DFT results

Calculations on Ca3Cu7Zn2 in R-3m, rhombohedral with r2SCAN yield a shear modulus of 25.6 GPa, a Young's modulus of 69.5 GPa, a Poisson ratio of 0.36, a density of 5.92 g/cm³, a hydrostatic bulk modulus of 80.0 GPa and a universal anisotropy index of 0.39.